Calculated properties

2H-tungsten diselenide, P_Se–H_i pair, 2H phase, experimental lattice constants, charge state 0, C_3v symmetry
functional: DFT-r2SCAN
bond length P-H (at the defect): 1.407 Å
net spin moment: 0 μB

cubic BAs (F-43m), P on B's site, charge +2, no free-carrier scattering, 1e20 defects/cm³, 300 K, relaxation-time approximation
functional: HSE06 (partly with r2SCAN force constants) + T-matrix and Boltzmann transport
remark: the same calculation in r2SCAN missed its lab check on dopants that give free carriers; from a small supercell, whose images affect the defect strongly
phonon frequency (below which 50% of the heat is carried): 4.8 THz
phonon mean free path (below which 50% of the heat is carried): 350 nm

α-silicon nitride (P31c), B_Si, 6c site, 4-fold coordinated by nitrogen, average site–N distance 1.73 Å
functional: DFT-r2SCAN
Bader charge of the B atom (defect charge -1): 2.28 e

O vacancy in the vicinity of the a-InGa3Zn2O8/a-Al2O3 interface, 1.6 Å deep in a-InGa3Zn2O8 from interface 2, bonded to 1 Ga and 2 Zn, for EF at the valence band edge of a-InGa3Zn2O8 and O2 molecules as the reservoir
functional: DFT-r2SCAN
remark: one site in one model; not checked against measurements
formation energy (charge 0): 3.72 eV

Si(100)-(2×1) surface with every surface dimer terminated by one Cl per atom, etch step (*Si)2(*SiCl)GeCl → the surface without it + GeCl2(g) (GeCl2 leaving, with its neighbour's Cl; Ge in place of the reacting Si atom), in-plane supercell area: 1.18 nm2
functional: rev-vdW-DF2//r2SCAN+rVV10
remark: r2SCAN+rVV10 missed its lab check on barriers; a spin crossing wasn't calculated; for the first to leave a perfect terrace; the products lie above the transition state; the saddle covers only part of the step
activation barrier: 3.10 eV

hydroxylated monoclinic HfO2(-111), with 2.3 terminal OH and 2.3 bridging OH per nm², surface Hf atom (bonded to 6 O, and to N of the adsorbate; 1.5 Å below the adsorbate-free surface's top heavy atom) beside intact adsorbed ZrCp(NMe2)3, coverage 0.76 per nm²
functional: HSE06 ΔSCF on r2SCAN+rVV10 geometries
remark: its lab check passed, but had no case like this; less sure for a transition metal in a compound
core-level Hf 4f7/2 binding-energy shift (relative to the substrate's own line): 0.12 eV

non-crystalline In–Ga–Zn oxide with [In]:[Ga]:[Zn] = 1:2:1, O atom (neighbours Ga at 1.85 Å (which has 4 O), Ga at 1.86 Å (5 O), In at 2.23 Å (6 O)), quenched sample no. 1, free of defects, convolved with a 1 eV broadening function, energies calibrated on the observed peak of ZnO
functional: r2SCAN with half a core hole
remark: not checked against measurements; a learned potential made the glass
peak cross-section of the O K-edge absorption (1st of 2 peaks): 0.94 Mb
peak cross-section of the O K-edge absorption (2nd of 2 peaks): 1.13 Mb

initially bare amorphous InGaZnO4, after adsorbing 12.0 HCl per nm², reaction HCl(g) → HCl(surface, split or whole), 1.16 nm² cell
functional: rev-vdW-DF2//r2SCAN+rVV10
remark: not checked against measurements; a rebuilt layer, which a real surface needn't reach; one patch of a glass that a learned potential made
mean reaction energy (from zero up to this coverage): -1.34 eV
mean reaction energy (from 7.7 per nm² up to this coverage): -0.98 eV

Ni3Si (trinickel silicide) (Pm-3m), bound N–vacancy pair, with the vacancy on the Ni site,, nitrogen uptake from gaseous N2 at a site bordered by 5 Ni, counting the cost of creating the vacancy by moving one Ni to its elemental phase
functional: DFT-r2SCAN
remark: not checked against measurements
solution energy (without zero-point energy): 2.68 eV
solution energy (with zero-point energy): 2.72 eV

amorphous In-Ga-Zn oxide (In:Ga:Zn = 2:1:1), Zn atom (neighbours O at 1.95, 1.95 and 2.14 Å; nearest metal In at 2.77 Å; 1.69 Å from the defect) with the most spin in its sphere at an O vacancy (charge +1; the missing O was bonded to 1 In, 1 Ga and 1 Zn; nearest metals Zn at 1.7 Å, Ga at 2.0 Å, In at 2.2 Å, Ga at 2.8 Å and Zn at 3.5 Å)
functional: HSE06 on r2SCAN geometries
remark: not checked against measurements; a learned potential made the glass; it may ionize in a larger cell; the isotropic part lacks core polarization; this form is never the stable one in HSE06
isotropic ⁶⁷Zn hyperfine coupling: 473 MHz
principal ⁶⁷Zn hyperfine value (smallest in size): 461 MHz
principal ⁶⁷Zn hyperfine value (middle in size): 462 MHz
principal ⁶⁷Zn hyperfine value (largest in size): 497 MHz

HfN (hafnium nitride) (Fm-3m), vacancy-assisted Ni migration, substitutional on the N site, paired with V_N
functional: DFT-r2SCAN
remark: not checked against measurements; activation energies built on it missed their lab check
migration barrier (in all three dimensions): 3.29 eV
top of the highest hop in which the guest moves (above the lowest guest-vacancy pair): 3.29 eV

an extra Sb atom in amorphous Al2O3, mean over cells' lowest sites
functional: r2SCAN+rVV10 on r2SCAN geometries
remark: not checked against measurements; a learned potential made the glass; charge or spin leaves the guest in some cells; an electronic state is unsure; inside a band
transition level above valence band (+4/+3): -0.36 eV

gaseous PtI4, name: platinum tetraiodide
functional: ωB97M-V//ωB97X-D3(BJ)
remark: not checked against measurements
adiabatic ionization energy (the cation is rearranged): 7.99 eV
adiabatic electron affinity: 4.59 eV

gas-phase dissociative electron attachment e⁻ + Fe(CO)4(CNMe) → Fe(CO)3(CNMe)⁻ + CO, CNMe: methyl isocyanide
functional: PBE0-D3(BJ)//ωB97X-D3(BJ)
remark: not checked against measurements; the double hybrid and the other functionals disagree
thermochemical threshold energy at 0 K: -0.03 eV

Ti5Si3 (pentatitanium trisilicide) (P6_3/mcm), W_Si, element-rich limits at μi = μi(pure element) or where a vacancy formation energy reaches zero, other compounds neglected
functional: DFT-r2SCAN
remark: not checked against measurements
solution energy (Ti-rich, W from bulk W): 1.33 eV
solution energy (Si-rich, W from bulk W): 3.50 eV

amorphous Al2O3 with 7.2 OH per nm², C atom (bonded to H, C and N; 1.0 Å above the adsorbate-free surface's top heavy atom) of intact adsorbed imidazole, coverage 0.90 per nm²
functional: r2SCAN ΔSCF on r2SCAN+rVV10 geometries
remark: one small patch, and a learned potential made the glass; the surface is metastable, as it has a lower form
core-level C 1s binding energy (from the vacuum level of the adsorbate-free surface, calibrated to one measured line): 291.47 eV

an adlayer of CN on Si-terminated ZrSi2(021) (axes c < a < b), 0.92 nm² cell
functional: optB88-vdW//rev-vdW-DF2
remark: not checked against measurements; the surface itself rearranges; at best metastable in rev-vdW-DF2; lies above a mixture of thinner and denser layers in rev-vdW-DF2; may be far too high, as forms that rebuild the surface were set aside
mean formation energy per adsorbate (10.9 per nm², against CH4(g), NH3(g) and H2(g)): 2.37 eV
mean formation energy per adsorbate (14.2 per nm², against CH4(g), NH3(g) and H2(g)): 2.27 eV

pair of neutral Si and Mo atoms in vacuum, ΔE = E_pair − ΣE_atom, lowest electronic state identified
functional: scalar-relativistic Hartree-Fock
remark: not checked against measurements
interaction energy (1.8 Å apart): 3.578 eV
interaction energy (2 Å apart): 1.209 eV
interaction energy (2.2 Å apart): 0.119 eV

YSi (Cmcm), interstitial O
functional: RPBE + defect scattering theory
remark: not checked against measurements
residual resistivity in the dilute limit (averaged over directions): 32.7 μΩ cm per at.%

substitutional Ru at the Al site of the Σ5 (310)[001] symmetric tilt grain boundary in CsCl-type NiAl, 1 solute atom per 0.78 nm²
functional: DFT-r2SCAN
remark: not checked against measurements; the host has moments that may be an artifact
Rice-Wang change in the work of separation per solute atom (negative if embrittling) (solute left where the cleavage finds it): 0.59 eV
change in the work of separation per area (solute left where the cleavage finds it): 0.12 J/m²
free-surface segregation energy from a substitutional site in bulk NiAl (negative if bound) (solute left where the cleavage finds it): -0.06 eV

interstitial N at the coincidence interface of NiAl(110) with bcc Ta(110), one solute atom per 0.70 nm², matched at 2:3 surface cells, rotated by 0°, Ta strained by 0.1% and 0.1%
functional: RPBE
remark: the same calculation in r2SCAN missed its lab check; an idealized interface, with no sites tried inside the Ta; the conductor would break within itself first
Rice-Wang change in the work of separation per solute atom (negative if embrittling) (solute on the NiAl fracture surface): 2.24 eV

CHNHC(ads) → CHNC(ads) + H(ads) on the Ru(10-11) surface
functional: optB88-vdW//rev-vdW-DF2
remark: the same calculation in rev-vdW-DF2 missed its lab check
activation barrier from the adsorbed reactant: 1.13 eV

OSG (SiCOH) with a Si-CH2-Si to Si-O-Si ratio of 1:3 (Si32C16O48H32 cell), reaction Si-O + HCl → Si-Cl + H-O of one molecule with one Si-O bond, attack at Si bearing 3 O and 1 C, leaving O attached to 2 Si with a bond angle of 148°, at one 1.63 Å bond selected for a low-energy product
functional: PBE0-D3(BJ) on r2SCAN+rVV10 geometries
remark: not checked against measurements; the glass is a bond-switching model
energy of the molecule beside the bond before it reacts (relative to the free gas and the empty glass): -0.14 eV

surface reaction CoCl(ads) + H(ads) → Co(ads) + HCl(ads) on Co(0001)
functional: RPBE//rev-vdW-DF2
remark: probably too high; no saddle, and the path may rise further; the top lies below the separated reactants or products
energy of the proposed path's top above the separately adsorbed reactants: 1.77 eV